DFT results

| crystal | space group | case | method | remark | result |
|---|---|---|---|---|---|
| LuTiSbO6 | P312 | - | r²SCAN | doubtful | hole effective mass (harmonic mean over directions) 2.430 m0 |
| Al₃B₃P₄As₂ | P3m1 | - | r²SCAN-L | - | heat of formation -0.25 eV/atom |
| AlHg₂LiSe₄ | I4̄ | - | r²SCAN | - | low-frequency dielectric constant 14.2 |
| ilmenite-type SnCaO₃ | - | - | GGA-PBEsol | without LO-TO splitting | highest-frequency Γ mode without LO–TO splitting 601 cm⁻¹ |
| Cu₂YLaO₄ | P3̄m1 | - | SevenNet-0 (machine-learned potential) | - | bulk modulus K 106 GPa |
| PbIn₃ | Pm3̄m | - | HSE | - | computed band gap Eg 0.00 eV |
| AlGaS₂Se | Cm | under biaxial strain of -0.5% in the (100) plane | HSE | - | minimum optical phonon frequency ω_min at the Γ point (imaginary modes negative) 88.96 cm⁻¹ |
| Hg₂MgTe₃ | Cmc2₁ | - | r²SCAN+D4 | - | atomic volume 34.5 Å^3/atom |